r²SCAN on r²SCAN+rVV10 geometries run on 2H-MoSe2 (P63/mmc) with V on 12.5% of the Mo sites (2.0×10²¹ cm⁻³), bulk layered crystal, periodic array of neutral dopants, at the undoped r2SCAN+rVV10 lattice, no spin-orbit coupling (remark: the same calculation in HSE06 missed its lab check; the sampled k-points may miss some valleys) finished: hole effective mass from the plasma frequency (undoped host in jellium, same p) = 1.07 mₑ, bare plasma energy of the undoped host with the same number of holes in jellium = 1.61 eV
r²SCAN + T-matrix and Boltzmann transport run on cubic boron arsenide, N_{As}, defect charge -1, spin moment 1 μB, off-site N configuration, scattering by free carriers excluded (remark: this method missed its lab check on dopants that give free carriers; leaves out scattering by the defect's spin or reorientation) finished: phonon thermal conductivity at 300 K and a defect density of 1 × 10¹⁷ cm⁻³ = 1420 W/m·K, phononic thermal conductivity at 300 K with 1 × 10¹⁸ defects per cubic centimeter = 1200 W/m·K, phononic thermal conductivity at 300 K with 1 × 10¹⁹ defects per cubic centimetre = 528 W/m·K, phonon thermal conductivity at 300 K and a defect density of 1 × 10²⁰ cm⁻³ = 142 W/m·K, phonon thermal conductivity at 300 K and a defect density of 1 × 10²¹ cm⁻³ = 48.3 W/m·K
DFT (r2SCAN) run on an O vacancy holding one H in amorphous In-Ga-Zn oxide (In:Ga:Zn = 3:1:2), charge +1, with H bonded to In at 1.92 Å, In at 2.02 Å, In at 2.34 Å, and 2.64 Å from the nearest O (remark: a learned potential made the glass; this method's wavenumbers just missed their lab check) finished: highest H vibrational frequency in the harmonic approximation = 1310 cm^-1, Bader charge on H = -0.48 e
PW6B95-D3(BJ) on a saddle from the learned potential OrbMol-v2 run on gas-phase oxidative addition MoCp(CO)(NO) + H2 → MoH2Cp(CO)(NO) (remark: not checked against measurements; DFT didn't confirm this saddle) finished: electronic energy of the transition state for step 1 of 2 on the singlet pathway relative to the separated reactants = -5.1 kJ/mol, electronic energy of the transition state for step 2 of 2 on the singlet pathway relative to the separated reactants = -102.9 kJ/mol
rev-vdW-DF2 run on *CH3CC → *CH2CC + *H over Cu(111) finished: C-H bond length in the transition state (breaking bond) = 1.72 Å, ν_imag of the transition state (magnitude, slab frozen) = 1042 cm^-1, net charge on the adsorbate at the saddle point (Bader partitioning) = -0.70 e, zero-point energy contribution to the forward activation barrier = -0.19 eV
rev-vdW-DF2//r²SCAN+rVV10 run on bare Mo(110), reaction Mo(CO)6 → Mo(CO)5* + CO* at a full inhibitor layer of butanethiol (bound by BuSH → C4H9S* + ½ H2; 5.9 per nm²), less one molecule per cell,, 1.54 nm² cell (remark: not checked against measurements; the inhibitors move aside, over an unknown barrier) finished: reaction energy to the adsorbed products, relative to the separated reactants = -1.16 eV
DD-PBE0 on HSE06 geometries run on 3C-gallium phosphide, V_{Ga}-V_{P} associate, charge -3, spin 1/2, about Cs symmetry, nucleus: P with 4 Ga at 2.35 to 2.39 Å, 2.39 Å from the atom with the most spin, mean of 2 alike finished: integrated spin magnetization in the atom's Voronoi volume = 0.058 electrons
HSE06 on r²SCAN geometries run on a-InGaZnO4 (cooling rate 270 K/ps), H atom (neighbours Zn at 1.66 Å (which has 3 O), Zn at 1.76 Å (3 O); nearest O at 2.79 and 2.80 Å) at an O vacancy holding one H (charge +1; as H on metal; the missing O was bonded to 1 In and 3 Zn; nearest metals Zn at 1.9 Å, Zn at 1.9 Å, Zn at 2.3 Å, In at 2.4 Å and Ga at 3.6 Å) (remark: such values missed their lab check, which had only other elements; a learned potential made the glass) finished: ²H NMR quadrupolar coupling parameter C_Q = 0.055 MHz, quadrupolar asymmetry parameter ηQ = 0.61